GaAlP₂ in P-4m2, tetragonal, +0.75% uniaxial strain along [001] / DFT-LDA / energy relative to the unstrained cell: 0.314 meV/atom / uniaxial stress, positive in tension: 0.693 GPa